DFT results

Crystal; System; Functional; Remark; Result
the reaction CH3OH* → CH2OH* + H* on Ru(10-15) precovered with 0.6 cymene per nm²; 1.69 nm² cell, cymene: p-cymene; harmonic transition-state theory on optB88-vdW//rev-vdW-DF2; "the same calculation in rev-vdW-DF2 missed its lab check on clean surfaces' barriers; the search may have missed a lower arrangement of the layer; any barrier to entering the layer is left out"; log10(sr) at 300 °C, with sr the reactive sticking coefficient without blocking by the layer -0.1
(CH3)2NNH2* → N(CH3)2* + NH2* on NH/Ir(111) (NH precoverage = 7.8 nm⁻²); surface cell area 1.03 nm²; harmonic transition-state theory on optB88-vdW//rev-vdW-DF2; "the same calculation in rev-vdW-DF2 missed its lab check on clean surfaces' barriers; the layer has a lower arrangement that the search missed; any barrier to entering the layer is left out; may be too fast, as any rise to the separated fragments isn't counted"; log10(sr) at 300 °C, with sr the reactive sticking coefficient without blocking by the layer -5.2
dissociation of adsorbed CH3CH(CH3)OH into adsorbed CH3CH(CH3)O and H on Mo(110) at an EtCp precoverage of 2.3 nm⁻²; surface cell area 1.75 nm²; harmonic transition-state theory on r²SCAN+rVV10//rev-vdW-DF2; "the same calculation in rev-vdW-DF2 missed its lab check on clean surfaces' barriers; any barrier to entering the layer is left out; may be too fast, as any rise to the separated fragments isn't counted"; log10(sr) at 300 °C, with sr the reactive sticking coefficient without blocking by the layer -0.1
elementary step NiCl2* → NiCl* + Cl* on NiSi(111) (Ni/Si termination, I precoverage 5.2 nm⁻²); surface cell area 1.16 nm²; harmonic transition-state theory on RPBE//rev-vdW-DF2; "the barrier may be too high, as the path starts above the reactants' lowest state; the saddle has no imaginary mode on a rigid slab; the layer rearranges into a higher form than its reference, and a lower one may exist; any barrier to entering the layer is left out; the saddle is mainly another motion than the bond's breaking"; log10(sr) at 300 °C, with sr the reactive sticking coefficient without blocking by the layer 0.0
the reaction WCl5* → WCl4* + Cl* on Si-terminated tetragonal WSi2(112) precovered with 4.8 CH3 per nm²; 1.24 nm² cell; harmonic transition-state theory on rev-vdW-DF2; "this method missed its lab check on clean surfaces' barriers; the surface itself rearranges; the layer rearranges into a higher form than its reference, and a lower one may exist; getting through the layer probably has a higher barrier; may be too fast, as any rise to the separated fragments isn't counted"; log10(sr) at 300 °C, with sr the reactive sticking coefficient without blocking by the layer -7.2
reaction Si2Cl6* → 2 SiCl3* on Si-terminated IrSi(011) (axes b < a < c) precovered with 5.1 F per nm²; surface cell area 1.57 nm²; harmonic transition-state theory on RPBE//rev-vdW-DF2; "only an estimate, as no saddle converged; may be too fast, as any rise to the separated fragments isn't counted"; log10(sr) at 300 °C, with sr the reactive sticking coefficient without blocking by the layer -37.2
Ni(CH2CHCH2)2* → Ni(CH2CHCH2)(CH2CHCH)* + H* on the Ni-terminated (100) surface of δ-Ni2Si (b < a < c setting) with 2.9 N(CH3)2/nm² preadsorbed; surface cell area 1.05 nm²; harmonic transition-state theory on rev-vdW-DF2; "this method missed its lab check on clean surfaces' barriers; the layer rearranges into a higher form than its reference, and a lower one may exist; may be too fast, as any rise to the separated fragments isn't counted"; log10(sr) at 300 °C, with sr the reactive sticking coefficient without blocking by the layer 0.0
surface reaction CH3OH(ads) → CH2OH(ads) + H(ads) on Cp-covered Rh(111) (1.9 Cp nm⁻²); surface cell area 1.57 nm²; harmonic transition-state theory on optB88-vdW//rev-vdW-DF2; "the same calculation in rev-vdW-DF2 missed its lab check on clean surfaces' barriers; any barrier to entering the layer is left out"; log10(sr) at 300 °C, with sr the reactive sticking coefficient without blocking by the layer -3.8
surface step Cu(dmap)2* → Cu(CH3N(CH3)CH2CH(CH2)O)(dmap)* + H* on the Al-terminated θ-CuAl2(001) surface with a precoverage of 5.5 C2H5 per nm²; 1.83 nm² cell, dmap: 1-dimethylamino-2-propoxide; harmonic transition-state theory on rev-vdW-DF2; "this method missed its lab check on clean surfaces' barriers; the surface itself rearranges; the layer rearranges into a higher form than its reference, and a lower one may exist; may be too fast, as any rise to the separated fragments isn't counted"; log10(sr) at 300 °C, with sr the reactive sticking coefficient without blocking by the layer -11.8
reaction Ni(Me-amd)2* → Ni(CH3NC(CH3)NCH2)(Me-amd)* + H* on Al/Ni-terminated NiAl(110) precovered with 5.5 C2H5 per nm²; 1.64 nm² cell, Me-amd: N,N'-dimethylacetamidinate; harmonic transition-state theory on rev-vdW-DF2; "this method missed its lab check on clean surfaces' barriers; the barrier may be far too high, as the path may not begin at the reactant's lowest pose; counts from the reactant's rearranged layer; the top may be too high, as its layer is in a higher form than the reactant's; the search may have missed a lower arrangement of the layer; getting through the layer probably has a higher barrier; may be too fast, as any rise to the separated fragments isn't counted"; log10(sr) at 300 °C, with sr the reactive sticking coefficient without blocking by the layer -18.2
reaction TiCpCl3* → Ti(cyclo[CCHCHCHCH])Cl3* + H* on Al-terminated Al3Ti(110) precovered with 2.9 CH3CH(CH2)CH3 per nm²; surface cell area 1.4 nm²; harmonic transition-state theory on r²SCAN+rVV10//rev-vdW-DF2; "the same calculation in rev-vdW-DF2 missed its lab check on clean surfaces' barriers; the layer rearranges into a higher form than its reference, and a lower one may exist; the search may have missed a lower arrangement of the layer; any barrier to entering the layer is left out; may be too fast, as any rise to the separated fragments isn't counted"; log10(sr) at 300 °C, with sr the reactive sticking coefficient without blocking by the layer -4.4
reaction AlH3(N(CH3)3)* → AlH2(N(CH3)3)* + H* on Al-terminated RuAl(100) precovered with 5.6 Cl per nm²; surface cell area 1.07 nm²; harmonic transition-state theory on r²SCAN+rVV10//rev-vdW-DF2; "the same calculation in rev-vdW-DF2 missed its lab check on clean surfaces' barriers; the search may have missed a lower arrangement of the layer; any barrier to entering the layer is left out; may be too fast, as any rise to the separated fragments isn't counted"; log10(sr) at 300 °C, with sr the reactive sticking coefficient without blocking by the layer 0.0
reaction ScCp2Cl* → Sc(cyclo[CCHCHCHCH])CpCl* + H* on Al/Sc-terminated Al3Sc(111) precovered with 6.9 Cl per nm²; surface cell area 2.03 nm²; harmonic transition-state theory on r²SCAN+rVV10//rev-vdW-DF2; "the same calculation in rev-vdW-DF2 missed its lab check on clean surfaces' barriers; any barrier to entering the layer is left out; may be too fast, as any rise to the separated fragments isn't counted"; log10(sr) at 300 °C, with sr the reactive sticking coefficient without blocking by the layer -4.0
dissociation of adsorbed Si2Cl6 into 2 SiCl3* on the Si-terminated (111) surface of C54-TiSi2 precovered with 3.7 N(CH3)2 nm⁻²; surface cell area 1.36 nm²; harmonic transition-state theory on RPBE//rev-vdW-DF2; "only an estimate, as no saddle converged; may be too fast, as any rise to the separated fragments isn't counted"; log10(sr) at 300 °C, with sr the reactive sticking coefficient without blocking by the layer -25.8
reaction SiH2Cl2* → SiHCl2* + H* on Si-terminated Mo3Si(110) precovered with 3.0 CO per nm²; surface cell area 1.35 nm²; harmonic transition-state theory on r²SCAN+rVV10//rev-vdW-DF2; the same calculation in rev-vdW-DF2 missed its lab check on clean surfaces' barriers; log10(sr) at 300 °C, with sr the reactive sticking coefficient without blocking by the layer 0.0
reaction SiH3N(CH3)2* → N(CH3)2* + SiH3* on Si-terminated PtSi(011) (axes b < a < c) precovered with 3.8 CH2CHCH2 per nm²; surface cell area 1.58 nm²; harmonic transition-state theory on optB88-vdW//rev-vdW-DF2; "the same calculation in rev-vdW-DF2 missed its lab check on clean surfaces' barriers; any barrier to entering the layer is left out; may be too fast, as any rise to the separated fragments isn't counted"; log10(sr) at 300 °C, with sr the reactive sticking coefficient without blocking by the layer -4.5
RhCl3* → RhCl2* + Cl* on Si-terminated RhSi(011) (MnP type, b < a < c) with 20.2 Rh nm⁻² preadsorbed; surface cell area 1.58 nm²; harmonic transition-state theory on optB88-vdW//rev-vdW-DF2; "the same calculation in rev-vdW-DF2 missed its lab check on clean surfaces' barriers; the saddle is mainly another motion than the bond's breaking; may be too fast, as any rise to the separated fragments isn't counted"; log10 γ at 300 °C, γ = reaction probability per gas-surface collision 0.0
decomposition of Mo(C6H6)2* to Mo(C6H6)* + C6H6* on t-MoSi2(112) with Si termination and a precoverage of 6.1 Cl/nm²; surface cell area 1.65 nm²; harmonic transition-state theory on r²SCAN+rVV10//rev-vdW-DF2; "the same calculation in rev-vdW-DF2 missed its lab check on clean surfaces' barriers; the barrier may be too high, as the path starts above the reactants' lowest state; the surface itself rearranges; the layer rearranges into a higher form than its reference, and a lower one may exist; the search may have missed a lower arrangement of the layer; may include a further rebuilding of the surface; only an estimate, as no saddle converged; may be too fast, as any rise to the separated fragments isn't counted"; log10(sr) at 300 °C, with sr the reactive sticking coefficient without blocking by the layer -12.6
elementary step SiH3N(CH3)2* → SiH2N(CH3)2* + H* on CoSi(100) (Co/Si termination, PF3 precoverage 4.3 nm⁻²); surface cell area 1.17 nm²; harmonic transition-state theory on RPBE//rev-vdW-DF2; may be too fast, as any rise to the separated fragments isn't counted; log10(sr) at 300 °C, with sr the reactive sticking coefficient without blocking by the layer -9.1
reaction Si3H8* → SiH3SiH2SiH2* + H* on Si-terminated NiSi2(111) precovered with 1.7 PF3 per nm²; surface cell area 1.15 nm²; harmonic transition-state theory on RPBE//rev-vdW-DF2; only an estimate, as no saddle converged; log10(sr) at 300 °C, with sr the reactive sticking coefficient without blocking by the layer -12.8